First-principles data

Calculations on tetragonal CuPdSrGe2 [I-4m2, tetragonal] (under an applied pressure of 8 GPa) with SG4 yield a density of states within about 0.2 eV of the Fermi level of 0.462 states/eV per atom. With LDA, we obtain for CaCd2La [Fm-3m] a density of states within about 0.2 eV of the Fermi level of 0.699 states/eV per atom and a mean Fermi velocity of 4.625 10⁵ m/s.